Q: What does PBEsol + Boltzmann transport with a constant mean free path give for Y2Ni12P7 [#174] (r2SCAN structure) (remark: the same calculation in r2SCAN missed its lab check; so anisotropic that a polycrystal's value can lie far from the mean)?
A: The ordinary weak-field Hall coefficient at 295 K (negative if electron-like) (field along a) is 1.31 ×10⁻¹⁰ m³/C, the ordinary weak-field Hall coefficient at 295 K (negative if electron-like) (field along c) is 12.4 ×10⁻¹⁰ m³/C and the ordinary weak-field Hall coefficient at 295 K (negative if electron-like) (averaged over directions) is 5.02 ×10⁻¹⁰ m³/C.

Task: estimate the HSE06-D3(BJ) on r²SCAN+rVV10 geometries result for the BN/In2Te3 heterobilayer with polar α-In2Se3-type In2Te3 (√3×√3 on 1×1 cells, rotated by 30°, the polar layer strained to fit, as the polar layer's dipole switches from away from BN to toward it) (remark: not checked against measurements).
Answer: change in energy 0.34 meV/Å² and change in the electrostatic potential step (vacuum above minus below) 2.038 V

Task: estimate the ωB97M-V/C-PCM//B3LYP-D4 result for H3PO4-induced Si–O bond scission in Si(OSiH3)2(CH3)–OSiH3 (low-k OSG cluster model) in water (3 further explicit waters, etchant at 1 mol/L, associative path) (remark: this method missed its lab check; the change with temperature is unreliable).
Answer: log10 of the Eyring rate per bond in s⁻¹ (80 °C, 1 mol/L of etchant) -3.1 and log10 of the Eyring rate per bond in s⁻¹ (160 °C, 1 mol/L of etchant) -2.3

Task: estimate the DFT-r2SCAN result for NiHg4 [#229].
Answer: lattice constant a 6.077 Å
When it is measured, a = 6.01 Å (cI10).